1. monoclinic HfS$_2$Se$_2$Ta (C2/m): HSE06+D3(BJ) DOS within ~0.2 eV of E$_F$ 0.263 states/eV per atom